Q: What does r2SCAN ΔSCF on r2SCAN+rVV10 geometries give for a surface Zn atom (bonded to 3 O, and to F of the adsorbate; 2.6 Å below the adsorbate-free surface's top heavy atom) beside reacted HF (split into F (on Zn) and H (on O)) on fluorinated wurtzite ZnO(101̄0) (F coverage 11.9 nm⁻²) (0.75 nm⁻² coverage) (remark: its lab check passed, but had no case like this; the surface is metastable, as it has a lower form; its calibration, in a metal, may not carry over; other products may be lower)?
A: The core-level Zn 2p3/2 binding energy (from the vacuum level of the adsorbate-free surface, calibrated to one measured line) is 1027.99 eV.